DFT results

r²SCAN predicts that tetragonal MgYScPt2 (No. 119) (under biaxial strain of +1% in the (001) plane) has a volume of 21.0 Å³ per atom.

r²SCAN+D3(BJ) predicts that rhombohedral TaS2 (tantalum disulphide) (No. 166) (-2.4% biaxial strain in (0001), no Poisson relaxation) has a mean distance to the nearest neighbour of 2.449 Å, a shortest distance from S to its first shell of neighbours of 2.449 Å and a longest distance from S to its first shell of neighbours of 2.449 Å.

r²SCAN gives orthorhombic Zr2TaNbGe2 (No. 71) (under biaxial strain of +1.5% in the (001) plane) a density of states within about 0.2 eV of the Fermi level of 0.464 states/eV per atom, an energy relative to the unstrained cell of 8.271 meV/atom and a mean in-plane stress, positive in tension of 4.527 GPa.

HSE gives trigonal BaZnCu2P2 (No. 164) a lowest optical phonon at the zone centre (negative if imaginary) of 54.88 cm⁻¹.

GGA-PBEsol predicts that monoclinic CsVI6 (No. 12) has a magnetic moment of 0.11 μB per atom.

r²SCAN gives monoclinic Ag2Bi2SeTe3 (No. 12) a lowest optical phonon at the zone centre (negative if imaginary) of -28.47 cm⁻¹.

HSE predicts that orthorhombic Ag2ZnIn (No. 65) has a density of states within about 0.2 eV of the Fermi level of 0.267 states/eV per atom and a mean Fermi velocity of 11.63 10⁵ m/s.

r²SCAN gives orthorhombic Sr2CdAsSb (No. 36) (under biaxial strain of +1.5% in the (010) plane) a lowest optical phonon at the zone centre (negative if imaginary) of 50.31 cm⁻¹.